SiS4 (space group I41/amd) by TASK -> calculated energy difference ΔEg between the smallest direct and fundamental band gaps in TASK 0.09 eV
NaLi2Cl3 (space group Cmc21) by TASK -> calculated energy difference ΔEg between the smallest direct and fundamental band gaps in TASK 0.00 eV